Calculated properties

Q: What does PBEsol give for rhombohedral perovskite HgTiO₃ in R3̄c, No. 167 (-2% uniaxial strain along [1-100])?
A: The computed smallest direct gap is 1.437 eV.